DFT results

PBEsol+SOC gives rhombohedral Y₂CrN in R-3m ((0001) in-plane biaxial strain of +3%, no out-of-plane cell relaxation) a magnetization M of 0.9 μ_B/atom. MS-PBEl predicts that tetragonal EuIr₂Ge₂ in I4/mmm (keeping the CaIr₂Ge₂ lattice) has a magnetization M of 1.4 μ_B/atom. AK13 predicts that monoclinic Sr₃VO₄ in P2/c has a magnetization M of 0.0 μ_B/atom. GGA-PBEsol gives cubic VRhSb in F-43m (under 7.5 GPa) a magnetization M of 0.3 μ_B/atom. TASK gives monoclinic V₃S₃SeTe₂ in Cm (keeping the Mo₃S₃SeTe₂ lattice) a magnetization M of 0.3 μ_B/atom. HSE predicts that LaCo3Cu2 in P6/mmm has a magnetization M of 0.7 μ_B/atom. WC+U predicts that rhombohedral NiSnF₆ in R-3 (under 2.5 GPa) has a magnetization M of 0.2 μ_B/atom. PBEsol+SOC predicts that rhombohedral Y₂ZnCo₃ in R-3m has a magnetization M of 0.2 μ_B/atom. TM gives hexagonal TiBiTe₂ in P-6m2 a magnetization M of 0.1 μ_B/atom. r²SCAN gives orthorhombic Ni₅Ag₃ in Cmmm a magnetization M of 0.4 μ_B/atom. HSE gives L12 Fe₃Pt in Pm-3m ((111) in-plane biaxial strain of +3%, no out-of-plane cell relaxation) a magnetization M of 2.5 μ_B/atom. Experimentally, unstrained Fe3Pt (Cu3Au (L1_2) type, ordered, Pm-3m) has a saturation moment per atom of 2.2 μB (extrapolated to 0 K, magnetization). SCAN+rVV10 predicts that Cu2CoGeSe4 in I-42m (on the lattice of Cu2CoSnSe4) has a magnetization M of 0.0 μ_B/atom. HSE predicts that rhombohedral MoCl₃ in R-3c (remark: not the ground state; doubtful: two programs disagree under PBEsol) has a magnetization M of 0.8 μ_B/atom. LDA (VWN) predicts that monoclinic Ni₄Ag in C2/m has a magnetization M of 0.5 μ_B/atom. TM gives CuAu-I-type PtMn (+1.5% isotropic strain within the (110) plane) a magnetization M of 0.0 μ_B/atom. GGA-PBEsol predicts that tetragonal ZrIr₂Fe in P4/mmm has a magnetization M of 0.4 μ_B/atom. BLYP gives Ir2CoNi in C2/m (+1.5% uniaxial strain along [100], other dimensions held) a magnetization M of 0.7 μ_B/atom. r²SCAN predicts that GdSiO in C2/m (-1% uniaxial strain along [11-20]) has a magnetization M of 0.0 μ_B/atom. r2SCAN+rVV10 gives triclinic MnSnF₆ in P-1 (keeping the CuSnF₆ lattice) a magnetization M of 0.6 μ_B/atom. r2SCAN+rVV10 gives cubic MnNi₇ in Fm-3m a magnetization M of 1.1 μ_B/atom. GGA-PBEsol predicts that tetragonal SrIrFeB₂ in I-4m2 has a magnetization M of 0.1 μ_B/atom. PBE0 predicts that cubic MnZrF6 in Fm-3m (-0.5% biaxial strain in the (001) plane) has a magnetization M of 0.6 μ_B/atom. r2SCAN-L gives cubic MnIrCoGe in F-43m a magnetization M of 1.3 μ_B/atom. r2SCAN+rVV10 gives rhombohedral Co₂Ag₃ in R-3m a magnetization M of 0.8 μ_B/atom.